Calculated properties

Formula	Symmetry	System	Method	Remark	Result
Al2As2GaSb	Imm2, #44	Va_As×, 30-atom simulation cell	hybrid DFT (HSE06)	-	calculated largest eigenvalue gap in the neighborhood of the Fermi level 0.370 eV; calculated electronic gap between occupied and empty levels 0.000 eV
ordered MgZr0.5Ti0.5(110) slab	P4mm, #99	6.3 Å thick	SCAN+rVV10	-	vacuum work function 3.5 eV
monoclinic wolframite-type CuO4W(001) slab	-	7.5 Å thick	hybrid DFT (HSE06)	not the ground state	highest spin moment of any atom 0.786 Bohr magnetons
LaRhScSi2(100) slab	I-4m2, #119	6.2 Å thick	HISS	-	vacuum work function 3.6 eV
Al3Ga4InN8	Cm, #8	Va_N× (site 2 of 8), 32-site supercell, all Δμ = 0 relative to the elemental phases	SevenNet-l3i5 (machine-learned potential)	-	energy of formation 5.8 eV
PdTe2Zr6(10-10) slab	P-62m, #189	13.3 Å thick	hybrid DFT (HSE06)	doubtful: it includes the strain energy of another functional's geometry	surface energy 1.4 J/m2
Ag2AlF5	-	(010) thin film, around 14 Å in thickness, indices relative to the ordered structure's axes, outermost F exchanged for Br	HSEsol	-	electron affinity 5.6 eV
Tl3Yb(111) slab	Pm-3m, #221	5.4 Å thick	HSEsol	4f levels left out	calculated E_gap 0.0 eV
In4GaAlSb6	P3m1	-	hybrid DFT (HSE06)	-	enthalpy of formation -0.2 eV/atom
Al2FeMgRh4	P4/mmm, #123	Mg_Al× (site 2 of 2), 32-atom simulation cell	DFT (r2SCAN)	-	electronic DOS in a window of about ±0.4 eV centered on the Fermi energy 0.259 states/eV per atom; spin polarisation of the electronic states near the Fermi level 8.29 %; net magnetic moment of the simulation cell (spin only) 17.64 Bohr magnetons; highest spin moment of any atom 3.379 Bohr magnetons
Al5Co2Ni2Ru	Cm, #8	-	DFT (r2SCAN)	-	min. internuclear distance 2.458 Å
AlBInP3	P3m1, #156	Ge_P (next to 1 B), on 1 of 27 sublattice sites	DFT (r2SCAN)	-	ΔE_sub 2.3 eV
CrRh3	Pm-3m, #221	Ti_Cr, on 1 of 8 sublattice sites	PBEsol+DMFT	-	maximum long-time d-shell magnetic moment in the paramagnetic phase 1.659 Bohr magnetons; largest instantaneous d-electron local moment 2.635 Bohr magnetons
GeO6Si2	C2, #5	-	DFT (r2SCAN)	doubtful: two programs disagree under PBEsol	Poisson's ratio (Voigt–Reuss–Hill average) 0.158
CaRuIrSi2	I-4m2	neutral Si-on-Ru antisite, 25-atom cell	DFT (LDA)	-	electronic DOS in a window of about ±0.4 eV centered on the Fermi energy 0.425 states/eV per atom
BiBrSe	-	two-dimensional crystal	hybrid DFT (HSE06)	doubtful	electron affinity 4.5 eV
AuBa6PdPt2	R3, #146	Ni_Pt (site 1 of 2), on 1 of 6 sublattice sites	DFT-PBEsol	-	ΔE_sub 2.0 eV
Ag2In	P-62m, #189	-	SCAN	doubtful: the k-mesh, or the interpolation on it, may be too coarse	electronic DOS in a window of about ±0.4 eV centered on the Fermi energy 0.270 states/eV per atom
ordered Sn0.5Ge0.5Te	Cm, #8	-	SevenNet-l3i5 (machine-learned potential)	-	atomic volume 31 Å3/atom
In4MgSr5(110) slab	P4/mmm, #123	5.7 Å thick	DFT (r2SCAN)	-	electronic DOS in a window of about ±0.2 eV centered on the Fermi energy 0.755 states/eV per atom
Hf5N5Sc	P-1, #2	N_i×, 33-site supercell, all Δμ = 0 relative to the elemental phases	hybrid DFT (HSE06)	doubtful: it includes the strain energy of another functional's geometry	energy of formation -3.6 eV
InS4Zr2	P2/m, #10	Va_Zr× (site 1 of 2), 28-site supercell, all Δμ = 0 relative to the elemental phases	hybrid DFT (HSE06)	doubtful: it includes the strain energy of another functional's geometry	energy of formation 3.4 eV
BiNbO4	P-1, #2	Sr_Bi (6-fold site), on 1 of 4 sublattice sites	DFT (r2SCAN)	-	net magnetic moment of the simulation cell (spin only) 1 Bohr magnetons; highest spin moment of any atom 0.179 Bohr magnetons
AlB2	P6/mmm	(10-11) surface, 10.2 Å film	DFT (r2SCAN)	-	electronic DOS in a window of about ±0.2 eV centered on the Fermi energy 0.085 states/eV per atom